Simulation summary

Task: estimate the HSE06 on r2SCAN geometries result for tungsten-doped In2O3 (Ia-3) containing 9.5×10²⁰ cm⁻³ of substitutional W_In (3.12% of that sublattice) (neutral dopants periodically arranged on sites of symmetry 2 with 6-fold oxygen coordination, undoped lattice constants from r2SCAN, SOC omitted) (remark: this method missed its lab check; another form is close in energy, and other methods may prefer it).
Answer: Burstein–Moss shift of the undoped host at the same electron concentration in the rigid-band approximation 1.213 eV, electron optical mass (pristine host, rigid-band model, same carrier concentration) 0.375 m0 and unscreened ħω_p (undoped host, rigid bands, same electron concentration) 1.87 eV

Task: estimate the r2SCAN+rVV10 result for O replacing Se (OSe) in wurtzite CdSe (P63mc).
Answer: Bader charge of the O atom in charge state 0 -1.20 e

Task: estimate the r2SCAN+rVV10 result for Mo_5 on F-terminated TiN(111), F filling every site of the next N layer (most stable configuration found, no reaction with the surface) (remark: this method missed its lab check; a larger cell may hold a lower, longer shape; rests on an intact structure that is metastable against reacting with the surface; an idealized termination).
Answer: energy cost of splitting off one atom as an isolated adatom 3.60 eV

Q: What does r2SCAN-D4//ωB97X-D3(BJ) give for gaseous HfCp(NMe2) (name: (cyclopentadienyl)(dimethylamido)hafnium) (remark: not checked against measurements)?
A: The vertical IP is 6.13 eV, the adiabatic ionisation potential (AIP) for forming the rearranged cation is 5.33 eV, the EA (vertical) is 0.33 eV, the adiabatic electron affinity is 0.39 eV and the VDE (anion) is 0.38 eV.

Q: What does r2SCAN give for Al3Sc(111)/WC-type TaN(0001) CSL heterointerface (N-terminated TaN) with interstitial O (areal solute density 1/0.87 nm⁻², commensurate 1:4 surface cells, θ = 0°, ε(TaN) = -1.6%, -1.6%) (remark: this method missed its lab check; an idealized interface, with no sites tried inside the TaN; the fracture surfaces are metastable; the conductor would break within itself first)?
A: The Rice-Wang change in work of separation per solute atom, solute on the TaN fracture surface (negative if embrittling) is 1.08 eV and the segregation-induced change in W_sep per unit area (solute staying on the TaN fracture surface) is 0.20 J m⁻².

Q: What does a collision-limit estimate on r2SCAN-D4//PBE0-D3(BJ) with Lindemann falloff give for the gas-phase reaction MoF4 → MoF3 + F (remark: not checked against measurements)?
A: The log10 of an upper bound on the rate constant in s⁻¹ at 300 °C, in 100 Pa of N2 is -25.0.

Q: What does r2SCAN give for an O atom (bonded to 3 In; 3.09 Å from the defect) at an O vacancy holding two H (charge 0; as two H on metals; the missing O was bonded to 3 In and 1 Zn; nearest metals In at 2.1 Å, In at 2.1 Å, In at 2.1 Å, In at 3.3 Å and In at 3.8 Å) in amorphous In-Ga-Zn oxide (In:Ga:Zn = 4:1:1) (remark: not checked against measurements; a learned potential made the glass; includes a lasting rearrangement of the glass; with the core hole its sign may differ)?
A: The ΔE_B(O 1s, initial state) with respect to the pristine-film O average is -0.91 eV and the defect-induced initial-state shift in the O 1s binding energy of the same atom is -0.13 eV.

Task: estimate the RPBE//rev-vdW-DF2 result for the dissociation of adsorbed CH3CHOH into adsorbed CH3CHO and H on Ir(111).
Answer: activation energy from the adsorbed reactant 0.75 eV

Task: estimate the HSE06 (relaxed in HSE06) result for V_O in a-In-Ga-Zn-O (In:Ga:Zn = 3:1:2) (average of all samples) (remark: a learned potential made the glass; not checked against measurements; the RPA puts such levels lower in energy; some of its traps are shallow in r2SCAN, and may ionise in a larger cell).
Answer: thermodynamic (+2/0) level measured downwards from the conduction band minimum, with the site optimized separately for each charge state -0.39 eV

Q: What does r2SCAN+rVV10 give for one CO molecule in a-Si:H with 10 at.% H (H12Si108 model) (solute at rest in its lowest-energy site in one amorphous cell, centred 2.34 Å from the nearest atom of the solute-free host, minimum solute–host separation r(C–H) = 2.35 Å) (remark: a learned potential made the glass; for the intact gas, which may also react with the glass)?
A: The highest harmonic frequency from the guest-only partial Hessian is 2100 cm-1, the harmonic wavenumber ν̃ of the 2nd highest guest mode in a rigid glass matrix is 170 cm-1, the 3rd highest guest harmonic frequency in the frozen-host approximation is 160 cm-1, the 4th highest harmonic frequency of the guest (host atoms fixed) is 110 cm-1, the 5th highest harmonic frequency of the guest (host atoms fixed) is 90 cm-1 and the 6th highest harmonic frequency of the guest (host atoms fixed) is 60 cm-1.

Q: What does ωB97M-V//r2SCAN+rVV10 give for the reaction AlCl* + F* + HCl(g) → AlCl2* + HF(g) at the added Al atom (originally bonded to 5 F) on α-AlF3(01-12) + 1 AlF3 (surface unit cell of 1.92 nm²) (remark: not checked against measurements; a state may be metastable)?
A: The ΔE_rxn for the ligand-uptake step is 0.41 eV.

Task: estimate the transition-state theory on optB88-vdW//r2SCAN+rVV10 result for Mo(CO)6 adsorbed on a full inhibitor layer of 1-octanethiol (bound by OctSH + OH* → C8H17S* + H2O; 4.5 per nm²), less one molecule per cell, on a-Al2O3 with an OH site density of 7.2 sites/nm² (10 Pa gas pressure, 1.11 nm² cell) (remark: not checked against measurements; one patch of a glass that a learned potential made; the slab has a lower form; with estimated vibrations).
Answer: log10(θ) at adsorption-desorption equilibrium for the intact molecule, 250 °C, reactions ignored -7.5